DFT-r2SCAN predicts that Rb₃AsS₄ in No. 217 has a volume per atom of 31.9 Å^3/atom.